HfZrC (P3m1), (11-20) surface, 6.5 Å film | DFT-r2SCAN | DOS near EF (about ±0.2 eV) 0.956 states/eV per atom
CdSnYb (No. 189) | HSE03 | DOS near EF (about ±0.2 eV) 0.122 states/eV per atom
Mo5Ta3 (No. 139) | DFT-PBEsol | DOS near EF (about ±0.2 eV) 0.519 states/eV per atom | VRH shear modulus G 109.0 GPa | polycrystalline Young's modulus (Hill) 286.4 GPa | elastic stiffness constant C11 390.4 GPa | elastic stiffness constant C12 215.3 GPa | elastic stiffness constant C13 161.9 GPa
Co3Al (P-6m2) | PBEsol+SOC | DOS near EF (about ±0.2 eV) 0.774 states/eV per atom | maximum local spin moment 1.613 Bohr magnetons | maximum on-site orbital magnetic moment (absolute value) 0.058 Bohr magnetons
CaZnIn4, (110) film, about 13 Å thick (on the ordered crystal's own axes), with Li for the outermost Ca | DFT (LDA) | DOS near EF (about ±0.2 eV) 0.378 states/eV per atom
TaRuRhGa (I-4m2), (100) surface, 4.1 Å film | DFT-PBEsol | DOS near EF (about ±0.2 eV) 0.867 states/eV per atom
(110) Ca2CuNiSn4 surface (No. 38), 7.8 Å slab | DFT-PBEsol | DOS near EF (about ±0.2 eV) 0.630 states/eV per atom
(001) beta-Cu4Ti surface, 12.8 Å slab | DFT-HSE06 | DOS near EF (about ±0.2 eV) 0.431 states/eV per atom
(100) MoNi5 surface (No. 65), 5.3 Å slab | DFT-HSE06 | DOS near EF (about ±0.2 eV) 0.564 states/eV per atom
(10-10) Pt3Sc2Sn surface (No. 164), 8.0 Å slab | DFT-HSE06 | DOS near EF (about ±0.2 eV) 0.403 states/eV per atom
(0001) Cl3Pu surface (No. 176), 6.2 Å slab | LDA+U (remark: doubtful) | DOS near EF (about ±0.2 eV) 0.468 states/eV per atom | electron spin polarization in an energy window around EF 100 %
(001) MgNiSc surface (No. 63), 3.8 Å slab | r2SCAN+rVV10 | DOS near EF (about ±0.2 eV) 0.844 states/eV per atom